At the DFT-r2SCAN level, Zr3GeO8 [I-42m] (+2.4% shear strain between [001] and [110]) shows an energy relative to the unstrained cell of 0.605 meV/atom and a shear stress of 0.739 GPa.
At the SevenNet-0 (machine-learned potential) level, Al5InSbAs5 [P3m1] (remark: without LO-TO splitting) shows a highest zone-center phonon of 323 cm-1.
At the HISS level, Ge13SiC2 [Cm] (-3% uniaxial strain along [001], other dimensions held) shows an energy relative to the unstrained cell of 10.54 meV/atom and a uniaxial stress, positive in tension of -6.177 GPa.
According to DFT-HSE06, GeSi5N8 [I-4] has a calculated band gap of 5.17 eV.
At the DFT-HSE06 level, Al5In2P5Sb2 [R3m] (+3% uniaxial strain along [11-20]) shows a calculated smallest direct gap of 0.965 eV, an energy relative to the unstrained cell of 6.787 meV/atom and a uniaxial stress, positive in tension of 2.972 GPa.
According to DFT-PBEsol, Rb2SCl4Br2 [I4/mmm] has an elastic Debye temperature of 167.8 K.
According to DFT-PBEsol, NiCo7Ir2 [P3m1] (at 20 GPa) has a change in volume of -6.736 %.
At the PBEsol+DMFT level, TiCoPtAl [F-43m] (-2.4% uniaxial strain along [001]) shows a largest lasting moment of a d shell in the paramagnet of 1.076 μB and a largest instantaneous moment of a d shell of 1.597 μB.
At the r2SCAN+rVV10 level, Zn4Sn4Te3Se5 [Cm] shows a calculated band gap of 0.00 eV.
According to DFT-PBEsol, Al5Cu3NiPt [P4mm] has a calculated band gap of 0.00 eV.
According to DFT-PBEsol, In2AgSc [P4/mmm] (P4/mmm order with 67% unlike pairs) has a volume of 20.4 Å³/atom.
According to SevenNet-l3i5+D3(BJ) (machine-learned potential), Bi2TeI [R-3m] (-2.4% biaxial strain in the (0001) plane) has a volume of 35.9 Å³/atom.
According to DFT-PBEsol, RuCr8 [I4/mmm] (+3% biaxial strain in the (001) plane, other dimensions held) has a density of states within about 0.2 eV of the Fermi level of 1.069 states/eV per atom, an energy relative to the unstrained cell of 40.03 meV/atom and a mean in-plane stress, positive in tension of 17.64 GPa.
At the vdW-DF level, ZnMo2C [R-3m] shows a formation energy of -0.04 eV/atom.
At the DFT-r2SCAN level, Ga4Pt2Zn3 [C2/m] shows a formation energy of -0.31 eV/atom.
According to PET-OMat-S (machine-learned potential), Nb5CrMn4 [P4/mmm] (-4.5% biaxial strain in the (001) plane) has a volume of 13.8 Å³/atom.